DFT results

Langmuir–Hinshelwood step Ta(CH$_3$)$_3$Cl$_2$* + Al* → Ta(CH$_3$)$_3$Cl* + AlCl* on Al-precovered (17.2 Al per nm²), Al-terminated Al$_3$Ta(110), 1.4 nm² surface supercell
functional: rev-vdW-DF2
remark: a lower path, on which other bonds change too, may exist
transition-state Ta–Cl bond length for the bond being broken: 2.80 Å
transition-state Cl–Al distance for the bond being formed: 2.51 Å
imaginary frequency of the transition state (magnitude, rigid slab): 49 cm-1
net adsorbate charge at the transition state from Bader analysis: -0.48 e
zero-point energy correction to the forward activation energy: 0.00 eV